compound & space group & functional & formation energy [eV per atom] & experiment \\
\hline
vacancy-ordered double perovskite Rb2PtCl6 & Fm-3m & MACE-MPA-0 (machine-learned potential) & -1.36 & formation enthalpy -1.4344 eV/atom (298 K) \\